According to r2SCAN+SOC, cesium tetrabromomercurate (Cs2HgBr4) (space group Pnma, no. 62) has a valence spin splitting of 0.00 meV, a valence spin splitting coefficient α of 0.00 eV Å, a conduction spin splitting of 0.00 meV and a conduction spin splitting coefficient α of 0.00 eV Å.
At the r²SCAN level, lanthanum zinc pentaborate (LaZnB5O10) (space group P21/c, no. 14) shows a distance to the next valence band of 0.00 eV.